Cu2ZnSnSe4 (Pmm2) | PBE+D3 (remark: doubtful: it includes the strain energy of another functional's geometry) | energy relative to the I-42m ordering 27.53 meV/atom
tetragonal LaBiAl2O6 (P4/nbm, #125) | AM05 (remark: doubtful: it includes the strain energy of another functional's geometry) | energy relative to the I-42m ordering 3.292 meV/atom
tetragonal BaPbRu2O6 (P42/mcm, #132) | LAK (remark: doubtful: it includes the strain energy of another functional's geometry) | energy relative to the I-42m ordering 6.047 meV/atom
orthorhombic Cu2MnSnSe4 (copper manganese tin selenide) (Pmm2, #25) | CHGNet 0.3.0 (machine-learned potential) | energy relative to the I-42m ordering 16.66 meV/atom
orthorhombic Cu2HgSiTe4 (Ama2, #40) | r2SCAN+D3(BJ) (remark: doubtful: it includes the strain energy of another functional's geometry) | energy relative to the I-42m ordering 30.80 meV/atom
tetragonal SrPbHf2O6 (P4/nbm, #125) | DFT (LDA) (remark: doubtful: it includes the strain energy of another functional's geometry) | energy relative to the I-42m ordering 0.605 meV/atom
In4As3Sb (Pc) | r2SCANh (remark: doubtful: it includes the strain energy of another functional's geometry) | energy relative to the I-42m ordering 1.475 meV/atom
tetragonal NaAg2PS4 (P-42c, #112) | PBE+D4 | energy relative to the I-42m ordering 51.70 meV/atom
SrPbTi2O6 (P4/mmm), P4/mmm order with 33% unlike pairs | WC (remark: doubtful: it includes the strain energy of another functional's geometry) | energy relative to the I-42m ordering -0.417 meV/atom
orthorhombic Li3SbTe4 (Pmm2, #25) | DFT-r2SCAN (remark: doubtful: it includes the strain energy of another functional's geometry) | energy relative to the I-42m ordering 112.7 meV/atom
orthorhombic ordered Hf0.75Zr0.25O2 (Pmm2, #25) | DFT-PBE | energy relative to the I-42m ordering -0.076 meV/atom